Crystal  System  Functional  Remark  Result
vacuum-separated ZrO2 (-111) slab containing 5 cation layers and constructed from the monoclinic structure (space group P21/c)  after replacement of 2 O with 2 NH per 44 Å² on each of the two surfaces  r2SCAN+rVV10  not checked against measurements  interlayer spacing between cation layers 1 and 2 (numbered from the surface, averaged over both faces) 3.134 Å; interlayer spacing between cation layers 2 and 3 (numbered from the surface, averaged over both faces) 3.176 Å
vacuum-separated Hf0.5Zr0.5O2 (011) slab containing 8 cation layers and constructed from the monoclinic structure (space group P21/c)  alternating Hf and Zr planes, -1.5% biaxial strain, clean surfaces  r2SCAN+rVV10  not checked against measurements  interplanar spacing of cation planes 1 and 2, indexed from the surface with the higher vacuum energy level 1.422 Å; interplanar spacing of cation planes 2 and 3, indexed from the surface with the higher vacuum energy level 2.180 Å; interplanar spacing of cation planes 3 and 4, indexed from the surface with the higher vacuum energy level 1.581 Å; interplanar spacing of cation planes 4 and 5, indexed from the surface with the higher vacuum energy level 2.147 Å; interplanar spacing of cation planes 5 and 6, indexed from the surface with the higher vacuum energy level 1.573 Å; interplanar spacing of cation planes 6 and 7, indexed from the surface with the higher vacuum energy level 2.177 Å
a free-standing (101) film of 8 cation layers cut from polar orthorhombic (Pca21) HfO2  polar axis c, with 1 × (3 O replaced by 2 N) on each face per 36 Å² cell, faces named by its polarization as cut  r2SCAN+rVV10  not checked against measurements; the film left that phase as it relaxed, and what it became depends on the search  out-of-plane distance between metal-ion layers 1 and 2, numbered from the positively poled face 1.475 Å; out-of-plane distance between metal-ion layers 2 and 3, numbered from the positively poled face 1.927 Å; out-of-plane distance between metal-ion layers 3 and 4, numbered from the positively poled face 1.934 Å; out-of-plane distance between metal-ion layers 4 and 5, numbered from the positively poled face 1.928 Å; out-of-plane distance between metal-ion layers 5 and 6, numbered from the positively poled face 1.933 Å; out-of-plane distance between metal-ion layers 6 and 7, numbered from the positively poled face 1.928 Å